freestanding (111)-oriented ZrO2 thin film 6 cation layers thick, cut from the ferroelectric orthorhombic Pca2_1 phase, polar axis ∥ c, per 1×2 cell of 92 Å²: 2 OH⁻ on the positive face, 2 H⁺ on the negative face, 2 Y-for-Zr substitutions, 1 O vacancy, with Y in the surface cation layer at the negative end of the polarization by PBEsol on r²SCAN+rVV10 geometries (remark: not checked against measurements; includes a lasting rearrangement of the host) → dopant solution energy (bixbyite Y2O3 consumed, monoclinic ZrO2 formed) -0.565 eV per Y